Simulation summary

r2SCAN+rVV10 gives a (100) slab of InGeS3 (space group C2/m, no. 12) (outermost layer S, subsurface S and InGe, from the bulk band edges) an electron affinity of 4.91 eV.
DFT-HSE06 predicts that a (001) slab of Ba2NiF6 (space group I4/mmm, no. 139) (outermost layer half a plane of Ba, subsurface F, from the bulk band edges) has an ionization potential of 6.51 eV.
DFT-r2SCAN predicts that Ba2LaIrO6 (space group P4_2/m, no. 84) has a volume of 15.8 Å³ per atom.
r2SCAN with HSE06 band edges predicts that antisite In on the Rb sublattice in Rb2In2(Te4O10)(TeO3)2 (space group P-1, no. 2) (remark: further charges may be stable) has a zero phonon line (electron capture at charge +1) of 2.57 eV, a relaxation energy (electron capture at charge +1) of 1.40 eV, a mean phonon energy (electron capture at charge +1) of 36 meV, a classical barrier to nonradiative capture (electron capture at charge +1) of 0.24 eV, an emission peak if radiative (electron capture at charge +1) of 1.17 eV and an emission width at 300 K (electron capture at charge +1) of 0.68 eV.